Calculated properties

monoclinic HfMoO₅ (Pm), under uniaxial strain of +1.5% in the [100] direction by PBE => hole effective mass (harmonic mean over directions) 2.015 m₀, strain energy 0.929 meV per atom, stress along the uniaxial loading direction (positive for tension) 1.566 GPa
cubic SrPb₃ (Pm3̄m), +3% isotropic strain within the (111) plane by PBEsol => DOS within ~0.2 eV of EF 0.345 states/eV per atom, strain energy 12.17 meV per atom, average in-plane stress (tensile positive) 2.029 GPa
orthorhombic La₂CoNiBi (Pbam) by PBE => mean atomic volume 23.8 A^3/atom
tetragonal Ti₂CuAl (P4/mmm), +1% (001) biaxial strain, out-of-plane dimension fixed by PBE => computed energy band gap 0.00 eV